{"formula": "Hf₅ZrN₆", "sg": "#187", "case": "at 16 GPa", "xc": "SevenNet-0 (machine-learned potential)", "volume per atom [A^3/atom]": 11.2}
{"formula": "Al₂PAs", "sg": "#115", "case": "+2% uniaxial strain along [110], other dimensions held", "xc": "GW (G₀W₀@PBEsol)", "calculated band gap [eV]": 2.01}